Al3Ge (space group Pm-3m) by r²SCAN → energy of formation 0.17 eV per atom
V1.75Fe0.25O3 (space group C2/c), random alloy by r2SCAN+U → energy of formation -2.41 eV per atom
2H-tantalum diselenide (space group P63/mmc) by r2SCAN+rVV10 → energy of formation -0.94 eV per atom
Ca2MgI6 (space group P-31m) by r2SCAN+rVV10 → energy of formation -1.63 eV per atom
B0.933Mn0.067N (space group P63/mmc), chemically disordered alloy by r2SCAN+rVV10 (remark: The cell didn't keep the structure that is given, since its atoms moved up to 1.2 Å from their sites and it was strained by 9%, so its values are those of a distorted form) → energy of formation -1.25 eV per atom
FGT (space group P63/mmc) by r2SCAN+rVV10 → energy of formation -0.08 eV per atom
Ti0.641Zr0.359S2 (space group P-3m1), chemically disordered alloy by r2SCAN+rVV10 → energy of formation -1.60 eV per atom
Ta2S3 (space group P6322) by r²SCAN → energy of formation -1.22 eV per atom
Al0.75Pd0.25F3 (space group R-3c), chemically disordered alloy by r²SCAN → energy of formation -3.23 eV per atom
PaSeBr (space group Pmmn) by r2SCAN+rVV10 → energy of formation -1.51 eV per atom
Cu2SiSe1.875S1.125 (space group Cc), chemically disordered alloy by r²SCAN → energy of formation -0.42 eV per atom
ZnGe0.893Si0.107As2 (space group I-42d), chemically disordered alloy by r²SCAN → energy of formation -0.23 eV per atom